DFT results

crystal  symmetry  system  method  index of refraction at λ = 157 nm (if hν is below the direct bandgap)  refractive-index anisotropy Δn at 157 nm (when below the direct energy gap)
MgB2O4  C2/c  gap: HSE06, wavelength: 157, thickness: 500  r2SCAN with independent particles and HSE06's gap, at 157 nm  1.85  0.036